First-principles data

According to r2SCAN, YCu4Al8 (space group I4/mmm) (+3% biaxial strain in the (001) plane, other dimensions held) has a density of states within about 0.4 eV of the Fermi level of 0.265 states/eV per atom.